Simulation summary

## orthorhombic (Pca2_1) Hf0.5Zr0.5O2(001) ferroelectric capacitor with Mo(110) electrodes at zero bias, 8 cation planes thick, ordered alloy, at +2% biaxial strain, bcc Mo strained to fit the film, abrupt single-domain model, polarization counted from cubic fluorite
r2SCAN+rVV10 results
remark: not checked against measurements
fraction of the bulk out-of-plane polarization retained at the center of the film: 102 %